DFT results

crystal & symmetry & case & theory & remark & result \\
\hline
copper & Fm-3m, no. 225 & ordered substitutional alloy with Ca occupying 1/16 of the Cu sites, neutral Cu15Ca cell with Im-3m symmetry, [110] tension, lateral contraction and shears free to relax & r2SCAN & - & length of the most stretched Cu–Cu bond at 0% tensile strain 2.488 Å; length of the most stretched Cu–Cu bond at 1% tensile strain 2.519 Å; length of the most stretched Cu–Cu bond at 2.5% tensile strain 2.568 Å; length of the most stretched Cu–Cu bond at 3.8% tensile strain 2.610 Å; length of the most stretched Cu–Cu bond at 4.4% tensile strain 2.632 Å; length of the most stretched Cu–Cu bond at 5% tensile strain 2.655 Å \\
an isolated pair of neutral Tc and Re atoms & - & lowest electronic state found, relative to the separate atoms & scalar-relativistic PBE0 & not checked against measurements; lacks spin-orbit coupling, which matters here & interaction energy ΔE_int at 1.8 Å -1.253 eV; interaction energy ΔE_int at 2 Å -2.131 eV \\